DFT results

PBEsol on rescaled r2SCAN geometries run on CoSi [P213], interstitial C, another low site, C next to 3 Co and 3 Si, 1.77 Å from the nearest ideal Si site (remark: not checked against measurements) finished: E − E_ref (no ZPE, ref. = most stable site in r2SCAN, with C adjacent to 2 Si + 3 Co) = -0.14 eV